Simulation summary

* FeBi2O6 in Pnnm, no. 58, P = 5 GPa: r2SCAN meta-GGA cell volume per atom 13.6 Å3/atom
* Ag2HgSiSe3Te in Cm, +1.5% biaxial strain in the (010) plane: r2SCAN meta-GGA cell volume per atom 27.5 Å3/atom
* La4Ge2SSe in P2/m: rMS-RPBEl near-Fermi-level density of states (DOS, window half-width ≈ 0.4 eV) 0.441 states/eV per atom
* MoAu3 in Pmmn, no. 59: OFR2 (remark: doubtful: it includes the strain energy of another functional's geometry) formation energy 0.32 eV per atom